Computed values

MnFeAl [P4/nmm] / DFT-PBEsol / lowest zone-center optical phonon frequency (negative if imaginary): 147.2 cm^-1
LaNi4Ge [Cmmm] / DFT-PBEsol / density of states N(E) averaged over approximately EF ± 0.4 eV: 0.649 states/eV per atom / highest Γ-point phonon frequency of the simulation cell: 291.1 cm^-1
L12 PtNi3 [Pm-3m] / r²SCAN+rVV10 / density of states N(E) averaged over approximately EF ± 0.2 eV: 1.216 states/eV per atom / mean magnitude of the group velocity on the Fermi surface: 3.019 10⁵ m/s / spin polarization near the Fermi level: -74.56 % / largest single-site spin moment (m_max): 0.874 μ_B
AgAuN4Te2 [P-1], +1.5% [010] uniaxial strain / HSE06+D3 / longest Te–X distance (X = first-shell neighbor): 2.679 angstrom / average lateral strain: -0.638 %